{"compound": "4H-silicon carbide", "system": "silicon-site vanadium, 4H polytype, quasi-cubic (k) Si site, charge -1, 2 unpaired electrons, no free-carrier scattering, 1e20 defects/cm³, averaged over directions", "method": "PBEsol (partly with r2SCAN force constants) + T-matrix and Boltzmann transport", "remark": "the same calculation in r2SCAN missed its lab check on dopants that give free carriers; the defect's scattering is probably a little low; leaves out scattering by the defect's spin or reorientation; from a small supercell, whose images affect the defect strongly; sensitive to a small gap between the defect's levels", "lattice thermal conductivity at 300 K (with only the defect's force-constant change) [W/(m K)]": 244}